Calculated properties

Calculations on a neutral Cu vacancy (site 4 of 4) in Pt3Cu7 (space group P-1) (30-atom cell) with PBEsol yield a density of states within about 0.4 eV of the Fermi energy of 0.540 states/eV per atom.

Calculations on SnGeHf2Br12 (space group C2/m) with MS0 (remark: doubtful: it includes the strain energy of another functional's geometry) yield a formation enthalpy of -1.20 eV/atom.

With LDA, we obtain for the tetragonal AgIn2Sn2 (100) surface (space group I4mm, No. 107) (13.0 Å thick film) a work function of 4.31 eV.

Calculations on substitutional Lu on the La site (next to 10 Mg and 3 Pd) in orthorhombic La2Mg4PdPt (space group Amm2, No. 38) (on 1 of 6 sublattice sites) with r2SCAN yield a cell parameter a of 8.347 angstrom, a b-axis length of 4.270 angstrom, a lattice constant c of 10.42 angstrom, an average of the 13 shortest interatomic distances from the doping site of 3.321 angstrom and a relative change in volume per atom of -1.706 %.

With PBEsol, we obtain for a (110) film of MgScAu2 (about 9 Å thick, with Cu for the outermost Au) a density of states within about 0.2 eV of the Fermi energy of 0.609 states/eV per atom.

With PBEsol, we obtain for monoclinic As2La8S3Sb3 (space group C2/m, No. 12) a density of states within about 0.4 eV of the Fermi energy of 0.382 states/eV per atom, a Voigt–Reuss–Hill shear modulus of 38.55 GPa, a VRH Young's modulus of 97.54 GPa, an excess enthalpy over a mechanical mixture of R-3m La8As5S3 and R-3m La8Sb5S3 of 32.53 meV per atom, a Hill-averaged Poisson ratio of 0.265 and an aggregate compressional wave velocity VP of 4.426 km/s.

With PET-OMat-S (machine-learned potential), we obtain for Ag substituting for Mo in Mo3Se4 (space group R-3) (1 in 12) a substitution energy of 1.94 eV.

Calculations on a neutral Rh vacancy (site 2 of 4) in monoclinic LaMg3Rh8 (space group Cm, No. 8) (36-atom simulation cell, with respect to the elemental phases) with PET-MAD-S 1.6 (machine-learned potential) yield an energy of formation of 1.42 eV.